* Ti2MoWS2Te6 (space group Cm): r2SCAN+rVV10 highest zone-centre vibration of the computed cell 360.8 cm⁻¹, energy of mixing from TiMoSTe3 and TiWSTe3 in the P3m1 structure -0.676 meV/atom
* Ag2HgSnSe2S2 (space group C2): GGA-PBEsol highest zone-centre vibration of the computed cell 315.8 cm⁻¹, energy of mixing from Ag2HgSnS4 and Ag2HgSnSe4 in the I-42m structure 0.260 meV/atom
* tetragonal MnMgO2 (space group P4/mmm): HSE (remark: not the ground state) highest zone-centre vibration of the computed cell 579.2 cm⁻¹, largest spin moment on one atom 4.420 μB
* tetragonal CoNiZr4 (space group I422): EAM (force field) highest zone-centre vibration of the computed cell 264.6 cm⁻¹
* orthorhombic PtPdFr2H4 (space group Amm2): r²SCAN highest zone-centre vibration of the computed cell 1953 cm⁻¹, energy of mixing from FrPdH2 and FrPtH2 in the Cmcm structure -26.11 meV/atom
* orthorhombic Zn2MgSrH7F (space group Amm2): GGA-PBEsol highest zone-centre vibration of the computed cell 1600 cm⁻¹
* YZnPtGe2 (space group F222): PET-OMat-S (machine-learned potential) highest zone-centre vibration of the computed cell 270.6 cm⁻¹
* orthorhombic Rb3I2Cl (space group Cmcm): HSE highest zone-centre vibration of the computed cell 99.79 cm⁻¹, energy of mixing from RbI and RbCl in the P63/mmc structure 19.76 meV/atom
* GeO2 (space group C2/c): GGA-PBEsol highest zone-centre vibration of the computed cell 925.0 cm⁻¹
* monoclinic BSiGeP (space group Cc): LDA highest zone-centre vibration of the computed cell 765.2 cm⁻¹, energy of mixing from BSi2P and BGe2P in the I-42d structure 0.900 meV/atom
* beta-Ag2Se: GGA-PBEsol highest zone-centre vibration of the computed cell 186.1 cm⁻¹
* Ca3AuIn2 (space group P4/mmm): PET-OMat-S (machine-learned potential) (remark: doubtful: it relaxed to a cell whose proportions differ from the given one's by over 8%) highest zone-centre vibration of the computed cell 192.5 cm⁻¹
* monoclinic CdAgICl2 (space group Cm): r²SCAN highest zone-centre vibration of the computed cell 239.1 cm⁻¹
* orthorhombic ZnBeMgTe3 (space group Imm2): HSE highest zone-centre vibration of the computed cell 457.1 cm⁻¹
* triclinic ordered AuPSe0.5S1.5 (space group P1): rVV10 highest zone-centre vibration of the computed cell 609.5 cm⁻¹, energy of mixing from AuPS2 and AuPSe2 in the Cm structure 11.59 meV/atom
* Ag2Ga2SSe3 (space group C2): GGA-PBEsol highest zone-centre vibration of the computed cell 330.6 cm⁻¹
* trigonal Mg2CaSb2 (space group P-3m1): GGA-PBEsol highest zone-centre vibration of the computed cell 244.0 cm⁻¹
* HfCoZnIn (space group Imm2): GGA-PBEsol highest zone-centre vibration of the computed cell 208.7 cm⁻¹
* monoclinic RbAsF4 (space group C2): GGA-PBEsol highest zone-centre vibration of the computed cell 627.5 cm⁻¹
* hexagonal SnNi (space group P63/mmc): PET-OMat-S (machine-learned potential) highest zone-centre vibration of the computed cell 250.4 cm⁻¹
* orthorhombic In5As3O3 (space group Pmm2): r²SCAN highest zone-centre vibration of the computed cell 787.2 cm⁻¹
* orthorhombic MoO2Cl2 (space group Pmc21): rVV10 highest zone-centre vibration of the computed cell 932.3 cm⁻¹
* monoclinic In6P4SbAs (space group Cm): r²SCAN highest zone-centre vibration of the computed cell 321.4 cm⁻¹, energy of mixing from In3P2As and In3P2Sb in the Cm structure 2.830 meV/atom
* monoclinic TiAsSe (space group C2/m): PET-MAD-S 1.6 (machine-learned potential) highest zone-centre vibration of the computed cell 310.2 cm⁻¹
* monoclinic ordered Mo0.25W0.75O3 (space group Pm): PET-OMAD-S (machine-learned potential) highest zone-centre vibration of the computed cell 1022 cm⁻¹
* HfZrSi4C6 (space group Cm): HSE highest zone-centre vibration of the computed cell 812.4 cm⁻¹, energy of mixing from HfSi2C3 and ZrSi2C3 in the Imm2 structure 0.263 meV/atom
* monoclinic MnCd2ICl5 (space group Cm): r2SCAN+rVV10 highest zone-centre vibration of the computed cell 226.7 cm⁻¹, largest spin moment on one atom 4.556 μB, energy of mixing from Cd2MnI6 and Cd2MnCl6 in the P-31m structure 11.14 meV/atom
* triclinic TlHTe (space group P-1): r2SCAN+D3(BJ) highest zone-centre vibration of the computed cell 4330 cm⁻¹
* InGa2P2As (space group P1): GGA-PBEsol highest zone-centre vibration of the computed cell 358.1 cm⁻¹, energy of mixing from Ga3P2As and In3P2As in the C222 structure 13.90 meV/atom, hole mass (harmonic mean over directions) 0.146 m_e
* monoclinic OsHCl6 (space group C2/m), P = 2 GPa: rVV10 highest zone-centre vibration of the computed cell 985.0 cm⁻¹
* orthorhombic Al3Ir3Zr2HfMg3 (space group Imm2): HSE highest zone-centre vibration of the computed cell 374.4 cm⁻¹, energy of mixing from MgZrIrAl and MgHfIrAl in the F-43m structure -0.163 meV/atom
* monoclinic SnZn2Se2S2 (space group C2): HSE highest zone-centre vibration of the computed cell 342.9 cm⁻¹, energy of mixing from Zn2SnSe4 and Zn2SnS4 in the I-42m structure 3.870 meV/atom